Simulation summary

Within r2SCAN meta-GGA, an O atom (bonded to 1 In and 3 Ga; 3.90 Å from the defect) at interstitial H (charge +1; as a hydroxyl; nearest metals Ga at 2.4 Å, In at 2.6 Å, In at 2.6 Å, In at 2.7 Å and In at 2.9 Å) in amorphous In-Ga oxide (In:Ga = 1:1) (remark: not checked against measurements; a learned potential made the glass; without the cell's charged background, about 0.2 eV higher per unit of positive charge; with the core hole its sign may differ) is found to have an initial-state oxygen 1s core-electron binding energy minus its mean value in the film without defects of -0.36 eV and an initial-state ΔBE(O 1s) vs. the same atom without the defect of 0.08 eV.